First-principles data

## Ti_2 on α-Al2O3(0001) with 15.3 μ-OH per nm² (hydroxylated surface), most stable structure found, including reactions with the surface
HSE06+D3(BJ)//r2SCAN+rVV10 results
remark: the same calculation in r2SCAN+rVV10 missed its lab check; it reacts with the surface, and a lower structure may well be missing
E_b = [n E_adatom/slab − E_cluster/slab − (n − 1) E_slab]/n: 1.86 eV
average energy per atom needed to remove all atoms of the cluster from the surface to vacuum as free atoms: 3.25 eV

## 4-atom Ta cluster on the TiN(111) surface terminated with a monolayer of O substituting for the next N layer, putative global minimum, unreacted with the surface
RPBE results
remark: the same calculation in r2SCAN+rVV10 missed its lab check; a much lower form may have been missed; a larger cell may hold a lower, longer shape; rests on an intact structure that is metastable against reacting with the surface; an idealized termination
E_b = [n E_adatom/slab − E_cluster/slab − (n − 1) E_slab]/n: -0.23 eV
adatom detachment energy (one atom, final state an isolated adatom): 0.18 eV
ΔE per atom relative to bulk metal: 2.43 eV
average energy per atom needed to remove all atoms of the cluster from the surface to vacuum as free atoms: 5.05 eV
binding energy relative to separate adsorbed clusters of 2 and 2 atoms (positive if bound): 2.84 eV

## Ru2/(OH + H)/Si(100)-(2×1) (one pair on each dimer, all OH on the same side of the row), most stable structure found, including reactions with the surface
rev-vdW-DF2 results
remark: the same calculation in r2SCAN+rVV10 missed its lab check; an atom lies within the surface; it reacts with the surface, and a lower structure may well be missing
E_b = [n E_adatom/slab − E_cluster/slab − (n − 1) E_slab]/n: 0.23 eV
ΔE per atom relative to bulk metal: 1.49 eV
average energy per atom needed to remove all atoms of the cluster from the surface to vacuum as free atoms: 5.67 eV

## supported In cluster of 4 atoms on α-SiO2(101) (cristobalite) with 4.9 single SiOH/nm², putative global minimum, unreacted with the surface
r2SCAN+rVV10 results
remark: this method missed its lab check; a larger cell may hold a lower, longer shape; the flat form isn't level
E_b = [n E_adatom/slab − E_cluster/slab − (n − 1) E_slab]/n: 0.83 eV
average energy per atom needed to remove all atoms of the cluster from the surface to vacuum as free atoms: 1.52 eV
binding energy relative to separate adsorbed clusters of 2 and 2 atoms (positive if bound): 1.74 eV